SrGaGeH [P3m1], +0.5% (0001) biaxial strain by GGA-PBEsol → transverse wave speed cT in a polycrystalline solid 2.862 km s⁻¹, Debye temperature (elastic) 353.8 K